Simulation summary

| Formula | Symmetry | Case | Functional | Remark | Result |
|---|---|---|---|---|---|
| bare C54-TiSi2(001) | - | reaction Mo(NtBu)2(NMe2)2 → Mo(NtBu)(NMe2)2* + NtBu* (Mo(NtBu)2(NMe2)2 = bis(tert-butylimido)bis(dimethylamido)molybdenum), 1.57 nm² cell | optB88-vdW//r2SCAN+rVV10 | r2SCAN+rVV10 missed its lab check on barriers; a lower path may exist; includes a rearrangement of the surface; other bonds change too; the adsorbed molecule has a nearly broken bond; the slab has a lower form | activation energy E_a referenced to the adsorbed state 0.28 eV |
| H2 interstitial in amorphous In2O3 | - | averaged over sites lining the voids | HISS | a learned potential made the glass; not checked against measurements | lowest E_m (single H2 hop, q = 0) 0.83 eV; lowest single-step barrier for H2 → M–H + OH (q = 0) 0.49 eV |
| HF-modified α-Al2O3(0001) (0.7 molecules/nm² adsorbed on the bare surface) | - | 1.37 nm² surface cell | r2SCAN+rVV10 | - | ΔE_vac vs. the unmodified surface (referenced to the potential deep in the slab) 0.59 eV |
| SrF2(111) surface | - | reaction Sr* + 2 F* + 2 H2(g) → Sr vacancy + SrH2(g) + 2 HF(g) at a top Sr atom (originally bonded to 7 F), 1.29 nm² surface cell | rev-vdW-DF2//r2SCAN+rVV10 | r2SCAN+rVV10 missed its lab check on which materials etch | overall reaction energy, normalised to the number of atoms removed 10.81 eV |
| LuGa3 intermetallic | Pm-3m, no. 221 | (110) single crystal, transport along [001], fully diffuse surface scattering (p = 0) | r2SCAN + a Boltzmann size-effect model | not checked against measurements; its bulk resistivity comes from a calculation that missed its lab check | square-wire resistivity at 295 K and 5 nm linewidth 31.7 μΩ·cm; square-wire resistivity at 295 K and 10 nm linewidth 22.1 μΩ·cm; square-wire resistivity at 295 K and 20 nm linewidth 17.1 μΩ·cm |
| the gas-phase oxidative addition Ir(CH2CHCH2)(CO)3 + HCl → IrH(CH2CHCH2)Cl(CO)3 | - | - | PW6B95-D3(BJ)//ωB97X-D3(BJ) | the same calculation in ωB97M-V missed its lab check on activation energies | activation enthalpy at 298 K relative to the separated reactants on the singlet surface 99.4 kJ mol⁻¹ |
| GaN (gallium nitride) | - | Ir interstitial, net magnetization 1 μB (q = 0), 0 μB (q = -1) | r²SCAN | this method missed its lab check | trap level E_t − E_v (0/-) 2.03 eV; trap depth E_c − E_t (0/-) 0.33 eV |
| monoclinic HfO2 | - | complex of a C atom occupying an O lattice site and a W atom occupying a Hf lattice site, charge -1, at a 4-fold site of O, C1 symmetry, local vibrational mode: the only one, mainly a stretch of W-C | PBEsol at r2SCAN's lattice | its lab check passed, but had no case like this | mode frequency (harmonic) 944 cm^-1 |
| α-quartz SiO2 | P3221 | Au on Si's site, net spin 2 μB at charge +1 and 1 μB at charge 0 | HSE06 | - | trap level E_t − E_v (+/0) 0.81 eV; trap depth E_c − E_t (+/0) 7.01 eV |
| manganese–cesium neutral-atom pair in isolation | - | lowest-lying state found, measured from the free-atom dissociation limit | scalar-relativistic ωB97M-V | not checked against measurements | interaction energy at a separation of 0.7 Å 658.8 eV; interaction energy at a separation of 0.8 Å 412.3 eV; interaction energy at a separation of 0.9 Å 260.8 eV; interaction energy at a separation of 1 Å 164.1 eV; interaction energy at a separation of 1.1 Å 106.8 eV; interaction energy at a separation of 1.2 Å 71.83 eV |
| clean NiSi(010) slab (Miller indices referred to the Pnma cell with b shortest) | - | O atom (bonded to H and C, and to Ni of the surface) of intact adsorbed EtCOOH, adsorbate coverage of 0.89 per nm² | r2SCAN ΔSCF on r2SCAN+rVV10 geometries | not checked against measurements; the thin slab distorts; the surface is metastable, as it has a lower form; at best metastable, as a reacted form is lower; a bond of the surface opens | core-level O 1s binding-energy shift (relative to O bonded to H and C in gaseous EtCOOH, after adding the adsorbate-free surface's work function) -2.95 eV; initial-state part of the O 1s shift (relative to O bonded to H and C in gaseous EtCOOH, after adding the adsorbate-free surface's work function) 0.47 eV; final-state (screening) part of the O 1s shift (relative to O bonded to H and C in gaseous EtCOOH, after adding the adsorbate-free surface's work function) -3.42 eV |
| bare cubic TaN(100), distorted | - | F atom (bonded to Ta of the surface; one of 2 alike) of reacted CF4 (split into CF2 (on Ta) and 2 × F (on Ta)), coverage 0.65 per nm² | r2SCAN ΔSCF on r2SCAN+rVV10 geometries | its lab check passed, but had no case like this; the thin slab distorts; the surface is metastable, as it has a lower form; the slab is probably too thin, so it may be 0.4 eV off; other products may be lower | F 1s BE (vs. E_F, one-point calibration to experiment) 684.29 eV |
| cleavage of the Si–N bond of the silicon nitride cluster model Si(NHSiH3)(NH2)2-NH2 by H3PO4 in aqueous solution | - | with 3 extra explicit water molecules and 1 M etchant, via an associative route | ωB97M-V/C-PCM//B3LYP-D4 | this method missed its lab check; in ωB97M-V/SMD it lies below a neighboring minimum, so is no barrier from that side | relative Gibbs energy of TS2 (2 H transfers, 25 °C, separated reactants = 0) -2.7 kJ mol⁻¹ |
| vacancy-compensated Ba-doped HfO2 (monoclinic, P21/c) with 3.12% Ba on cation sites and 1.56% vacancies on O sites | - | on a (001) polar-phase template at +1% epitaxial strain, in its own energetically favored orientation, one Hf31BaO63 quasirandom configuration | PBEsol | not checked against measurements | mean static dielectric constant at fixed strain 19.3; out-of-plane static permittivity at fixed strain, long axis along the film normal and twofold axis in plane 16.3; tr(ε_∞)/3 4.96; minimum principal value of the static relative permittivity tensor at fixed strain 15.9; second-largest principal static permittivity at constant strain 20.8; largest principal static dielectric constant at fixed strain 21.3 |
| MoF6 + SiH2Cl2 → MoClF5 + SiH2ClF (gas-phase ligand exchange) | - | - | ωB97M-V//ωB97X-D3(BJ) | not checked against measurements | activation enthalpy at 298 K relative to the separated reactants on the singlet surface 101.2 kJ mol⁻¹ |
| bare W(110) | - | bis(cyclopentadienyl)dimethylhafnium adsorbed on a full inhibitor layer of trimethoxy(propyl)silane (bound by Si(nPr)(OMe)3 → SiC5H13O2* + CH2O* + ½ H2; 2.0 per nm²), less one molecule per cell,, 1.48 nm² cell | transition-state theory on optB88-vdW//r2SCAN+rVV10 | not checked against measurements; the reference layer relaxed to a lower form; with estimated vibrations | Arrhenius activation energy for molecular desorption (250 °C) 1.76 eV; log10 k_des (k_des in s⁻¹) for desorption of the intact molecule at 150 °C -0.1; log10 k_des (k_des in s⁻¹) for desorption of the intact molecule at 250 °C 4.0; log10 k_des (k_des in s⁻¹) for desorption of the intact molecule at 350 °C 6.7 |
| amorphous InGaZnO4 cooled from the melt at 3 K/ps | - | O atom (bonded to 2 In and 1 Zn; to 2 In and 2 Zn without the defect; 2.47 Å from the defect) at an O vacancy (charge +2; the missing O was bonded to 3 In; nearest metals In at 1.9 Å, In at 2.3 Å, In at 2.3 Å, Ga at 3.0 Å and Ga at 3.5 Å) | LAK on r2SCAN geometries | such values missed their lab check; a learned potential made the glass | nuclear quadrupole coupling constant C_Q of ¹⁷O 5.51 MHz |
| gaseous Ru(CH2CHCH2)2 | - | - | PW6B95-D3(BJ)//ωB97X-D3(BJ) | - | E_T − E_S 14.0 kJ mol⁻¹ |
| Σ25 [11-2] symmetrical tilt boundary on the (534) plane in face-centred cubic rhodium | - | - | r²SCAN | not checked against measurements | W_sep 3.72 J m-2 |
| gas-phase reaction SiCl(CH3)3 + SiH3NHSiH3 → Si(CH3)3(N(SiH3)2) + HCl | - | second reactant: a molecular model of an imide bridge; surface modeled: silicon nitride | ωB97X-D3(BJ) | - | length of the reacting Si–Cl bond in the first reactant 2.08 Å; Si-Cl Mayer BO (reacting bond, reactant 1) 1.09; q_Hirshfeld(Si) in the first reactant 0.39 e; H–N bond length (reacting bond, second reactant) 1.01 Å; Mayer bond order of the second reactant's reacting hydrogen–nitrogen bond 0.91 |
| gas-phase dissociative ionization e⁻ + SH(OiPr) → SH⁺ + OiPr + 2 e⁻ | - | - | CCSD(T)//ωB97X-D3(BJ) | not checked against measurements | 0 K thermochemical threshold energy 12.97 eV |
| gas-phase reaction Ta(NtBu)(NEtMe)3 → Ta(NtBu)H(NEtMe)2 + MeN=CHMe | - | - | ωB97M(2)//PBE0-D3(BJ) | not checked against measurements | ΔH(298 K) of reaction 167.2 kJ mol⁻¹ |
| antipolar Pbca-ZrO2 with 6.25% of the host cations replaced by germanium | - | on a (001) polar-phase template at +1% epitaxial strain, in its own energetically favored orientation, one Zr30Ge2O64 quasirandom configuration | r2SCAN+rVV10 | not checked against measurements | energy referenced to the polar Pca21 film 28.4 meV per formula unit |
| beta-Si3N4 | - | Sc atom occupying a Si lattice site, optimal growth conditions for doping, Sc at -3.33 eV and Si at -1.6 eV on a chemical-potential scale where the pure elements are 0 | r2SCAN with HSE06 band edges | not converged with the cell's size; not checked against measurements | charge-state -1 formation energy (E_F at the VB maximum) 4.67 eV; charge-state -2 formation energy (E_F at the VB maximum) 10.43 eV; formation energy for E_F in the middle of the band gap 1.78 eV |
| gaseous CF3OCF3⁺ | - | doublet, cation of: bis(trifluoromethyl) ether | ωB97X-D3(BJ) | - | shortest carbon–fluorine bond length 1.280 Å; longest C–F bond length 1.291 Å; C-O bond distance 1.579 Å |
| zinc replacing one host atom in the outermost plane of the copper (111) surface | - | - | rev-vdW-DF2 | - | Zn z-coordinate relative to the top atoms of the clean slab (positive towards vacuum) 0.17 Å; off-site displacement of Zn 0.17 Å; nearest Zn–Cu separation 2.56 Å; q_Bader(Zn) 0.18 e; largest host-lattice atomic displacement u_max 0.01 Å |
| free-standing (101) slab of polar orthorhombic (Pca21) ZrO2 with 8 cation layers | - | biaxially strained by -1.5%, positive and negative faces capped with OH⁻ and H⁺ respectively, 1 of each per 36 Å² cell, polar axis [001] | r2SCAN+rVV10 | not checked against measurements | Δd_1,2/d_bulk (cation layers counted from the positive-polarization face) -8.4 %; Δd_2,3/d_bulk (cation layers counted from the positive-polarization face) -0.4 %; Δd_3,4/d_bulk (cation layers counted from the positive-polarization face) 0.0 %; Δd_4,5/d_bulk (cation layers counted from the positive-polarization face) 0.2 %; Δd_5,6/d_bulk (cation layers counted from the positive-polarization face) -1.5 %; Δd_6,7/d_bulk (cation layers counted from the positive-polarization face) 4.6 % |
| AlN (aluminum nitride) | - | complex of a Ga atom occupying an Al lattice site and a N vacancy, charge -1, atom: N with 3 Al at 1.86 to 1.87 Å and 1 Ga at 2.04 Å, 2.0 Å from the defect | r²SCAN | the vacancy's electrons may be shared out unevenly | ground-state Bader charge of N -2.23 e; defect-induced change in the Bader charge on nitrogen 0.18 e |
| gaseous Ir(PH3)⁺ | - | triplet, cation of: (phosphine)iridium | ωB97X-D3(BJ) | - | Ir partial atomic charge (Hirshfeld) 0.50 e; Hirshfeld (stockholder) charge on the phosphane ligand 0.50 e; Hirshfeld atomic spin population of iridium 1.95; Hirshfeld spin population (N_α − N_β) of the phosphine moiety 0.05 |
| amorphous oxide with a metal composition of In:Ga:Zn = 2:1:1 | - | 99 O atoms, melt-quench model no. 1, without defects | r²SCAN | not checked against measurements; a learned potential made the glass | σ of the initial-state O 1s CLS over atoms 0.31 eV; lowest O 1s core-electron binding energy (CEBE) shift from the site average in the initial-state picture -0.61 eV; maximum initial-state O 1s binding-energy shift relative to the mean over these atoms 1.03 eV |
| hydrolytic Si–N scission by liquid H2O in a Si(NH2)2F-NHSiH3 cluster representing silicon nitride | - | neat H₂O, associative path, 4 added explicit H₂O | ωB97M-V/SMD//B3LYP-D4 | this method missed its lab check | Gibbs free energy of the fourth intermediate (adduct) relative to the separated reactants at 25 °C 30.9 kJ mol⁻¹; relative Gibbs energy of intermediate 5 (adduct, 25 °C, separated reactants = 0) 12.8 kJ mol⁻¹; Gibbs free energy of TS6 (Si-N bond cleavage) relative to the separated reactants at 25 °C 22.3 kJ mol⁻¹; relative free energy of the product complex (PC) at 25 °C, with the sum of the isolated reactants set to zero -66.2 kJ mol⁻¹ |
| Al8Mo3 intermetallic | C2/m, no. 12 | Mo vacancy, Mo (2a) site, unit cell with β = 101° | RPBE + dilute-defect thermodynamics | not checked against measurements | E_f,eff (low T, stoichiometric composition) 1.54 eV |